DFT results

We ran r²SCAN+rVV10 on cubic nickel monoaluminide (110) grown on cubic zirconium nitride (100) and found that its work per unit area to separate the interface into two free surfaces is 2.10 J m⁻², its shortest interatomic distance across the interface is 1.97 Å and its CPD is 2.77 eV.

We ran r²SCAN+rVV10 on cubic strontium sulfide (100) grown on tetragonal Ba2ZrO4(001) and found that its work per unit area to separate the interface into two free surfaces is 1.19 J m⁻², its shortest interatomic distance across the interface is 2.65 Å and its interface dipole barrier is 1.65 eV.

When tetragonal tungsten trioxide (001) grown on B1 potassium fluoride (100) is calculated with r²SCAN+rVV10, the work per unit area to separate the interface into two free surfaces is 0.132 J m⁻², the shortest interatomic distance across the interface is 3.07 Å and the interface dipole barrier is 0.324 eV.

When rhombohedral MgAl2Se4(0001) grown on cuprite cuprous oxide (111) is calculated with r²SCAN+rVV10, the work per unit area to separate the interface into two free surfaces is 0.631 J m⁻², the shortest interatomic distance across the interface is 1.83 Å and the interface dipole barrier is -0.792 eV.

When rhodium(001)/hafnium silicate (100) is calculated with r²SCAN+rVV10 (remark: this method failed a lab check: a work of adhesion's change between two substrates), the reversible work per unit area to separate the interface into two free surfaces is 1.24 J m⁻², the W_adh (upper limit 2 × metal surface energy) is 1.24 J m⁻² and the contact angle θ is 127 degrees.

When 3C-Ag(111) grown on monoclinic barium dititanate (001) is calculated with r²SCAN+rVV10 (remark: this method failed a lab check: work of separation), the work per unit area to separate the interface into two free surfaces is 0.421 J m⁻².

When trigonal strontium metaantimonate (10-12) grown on tetragonal Ba2OTe(001) is calculated with r²SCAN+rVV10, the work per unit area to separate the interface into two free surfaces is 1.06 J m⁻², the shortest interatomic distance across the interface is 2.56 Å and the interface dipole barrier is 2.22 eV.

When rhombohedral NaHoS2(10-14) grown on monoclinic zirconium trisulfide (001) is calculated with r²SCAN+rVV10, the work per unit area to separate the interface into two free surfaces is 0.338 J m⁻², the shortest interatomic distance across the interface is 3.16 Å and the interface dipole barrier is 0.213 eV.

We ran r²SCAN+rVV10 on hexagonal zirconium(0001) grown on cubic scandium arsenide (100) and found that its work per unit area to separate the interface into two free surfaces is 2.69 J m⁻², its shortest interatomic distance across the interface is 2.81 Å and its CPD is 0.0572 eV.

When orthorhombic PtGeSe(100) grown on cubic barium stannate (100), coincidence cell 2 is calculated with r²SCAN+rVV10, the work per unit area to separate the interface into two free surfaces is 1.39 J m⁻², the shortest interatomic distance across the interface is 1.86 Å and the interface dipole barrier is 0.290 eV.

We ran r²SCAN+rVV10 on C2/c Bi2Se3O10(100) on R-3 La4Ti3O12(10-14) and found that its work per unit area to separate the interface into two free surfaces is 0.845 J m⁻², its shortest interatomic distance across the interface is 1.80 Å and its interface dipole barrier is 1.55 eV.

We ran r²SCAN+rVV10 on tetragonal Ba2TiSi2O8(110) grown on orthorhombic AlInN2(100) [wurtzite (11-20)], coincidence cell 2 and found that its work per unit area to separate the interface into two free surfaces is 1.60 J m⁻², its shortest interatomic distance across the interface is 1.77 Å and its interface dipole barrier is 0.150 eV.

When P-3m1 PtSe2(0001) on Pmn21 Cu3PSe4(010) is calculated with r²SCAN+rVV10 (remark: this method failed a lab check: work of separation), the work per unit area to separate the interface into two free surfaces is 0.451 J m⁻².

We ran r²SCAN+rVV10 on tetragonal Ti5Te4(110) grown on tetragonal Ba2ZrO4(110) (remark: this method failed a lab check: work of separation) and found that its work per unit area to separate the interface into two free surfaces is 0.976 J m⁻².

When cubic sodium bromide (100) grown on orthorhombic potassium cuprate(III) (010) is calculated with r²SCAN+rVV10, the work per unit area to separate the interface into two free surfaces is 0.191 J m⁻², the shortest interatomic distance across the interface is 3.15 Å and the interface dipole barrier is 0.669 eV.

We ran r²SCAN+rVV10 on cubic boron phosphide (100) grown on hexagonal BaAgP(10-10) and found that its work per unit area to separate the interface into two free surfaces is 1.73 J m⁻², its shortest interatomic distance across the interface is 2.21 Å and its interface dipole barrier is 1.73 eV.

We ran r²SCAN+rVV10 on hexagonal ruthenium(0001) grown on rhombohedral Ba2NF(0001) (remark: this method failed a lab check: work of separation) and found that its work per unit area to separate the interface into two free surfaces is 1.04 J m⁻².

We ran r²SCAN+rVV10 on I4/mcm Ba3SiO5(001) on P21/c TaON(100) and found that its work per unit area to separate the interface into two free surfaces is 1.56 J m⁻², its shortest interatomic distance across the interface is 1.86 Å and its interface dipole barrier is -4.16 eV.

When P63/mmc Hf2S(10-12) on P2/c MgWO4(11-1) is calculated with r²SCAN+rVV10 (remark: this method failed a lab check: work of separation), the work per unit area to separate the interface into two free surfaces is 3.19 J m⁻².

When R-3m B(01-12) on P-3m1 Pr2O2Se(0001) is calculated with r²SCAN+rVV10, the work per unit area to separate the interface into two free surfaces is 2.73 J m⁻², the shortest interatomic distance across the interface is 1.42 Å and the interface dipole barrier is 2.24 eV.

We ran r²SCAN+rVV10 on Pbam Ru5Si3(010) on Fm-3m RbF(100) (remark: this method failed a lab check: work of separation) and found that its work per unit area to separate the interface into two free surfaces is 0.573 J m⁻².

We ran r²SCAN+rVV10 on cubic strontium sulfide (100) grown on trigonal GST(0001) and found that its work per unit area to separate the interface into two free surfaces is 0.322 J m⁻², its shortest interatomic distance across the interface is 3.51 Å and its interface dipole barrier is -0.352 eV.

We ran r²SCAN+rVV10 on orthorhombic zirconium monosilicide (001) grown on face-centered cubic gold(111) and found that its work per unit area to separate the interface into two free surfaces is 2.86 J m⁻², its shortest interatomic distance across the interface is 2.45 Å and its CPD is -1.61 eV.

We ran r²SCAN+rVV10 on cubic argon(111) grown on tetragonal Zr3GeO8(101), coincidence cell 3 and found that its work per unit area to separate the interface into two free surfaces is 0.233 J m⁻², its shortest interatomic distance across the interface is 3.07 Å and its interface dipole barrier is -0.452 eV.

When orthorhombic CsS(101) grown on cubic lithium bromide (100) is calculated with r²SCAN+rVV10, the work per unit area to separate the interface into two free surfaces is 0.252 J m⁻², the shortest interatomic distance across the interface is 2.41 Å and the interface dipole barrier is -1.79 eV.

We ran r²SCAN+rVV10 on trigonal CaCd2Sb2(0001) grown on hexagonal gallium(II) sulfide (0001) and found that its work per unit area to separate the interface into two free surfaces is 0.272 J m⁻², its shortest interatomic distance across the interface is 3.08 Å and its interface dipole barrier is 0.261 eV.

When cubic germanium(100) grown on orthorhombic YCuS2(100), coincidence cell 2 is calculated with r²SCAN+rVV10, the work per unit area to separate the interface into two free surfaces is 0.866 J m⁻², the shortest interatomic distance across the interface is 2.34 Å and the interface dipole barrier is 0.364 eV.

We ran r²SCAN+rVV10 on Pm-3m CoAl(110) on Pm-3m CoGa(110) and found that its work per unit area to separate the interface into two free surfaces is 4.63 J m⁻², its shortest interatomic distance across the interface is 2.43 Å and its CPD is -0.0229 eV.

When cubic zinc selenide (110) grown on orthorhombic inverse perovskite Sr3SiO(100) is calculated with r²SCAN+rVV10, the work per unit area to separate the interface into two free surfaces is 1.36 J m⁻², the shortest interatomic distance across the interface is 2.21 Å and the interface dipole barrier is 2.31 eV.

When Pm-3m SrTiO3(110) on I-42d CuBSe2(101), fit 2 is calculated with r²SCAN+rVV10, the work per unit area to separate the interface into two free surfaces is 1.01 J m⁻², the shortest interatomic distance across the interface is 1.33 Å and the interface dipole barrier is -1.35 eV.

When cubic lanthanum(100) grown on cubic ytterbium(100) is calculated with r²SCAN+rVV10, the work per unit area to separate the interface into two free surfaces is 1.55 J m⁻², the shortest interatomic distance across the interface is 3.72 Å and the CPD is 0.0655 eV.

When rhombohedral bismuth(01-12) grown on tetragonal lithium cyanamide (101) is calculated with r²SCAN+rVV10 (remark: this method failed a lab check: work of separation), the work per unit area to separate the interface into two free surfaces is 0.318 J m⁻².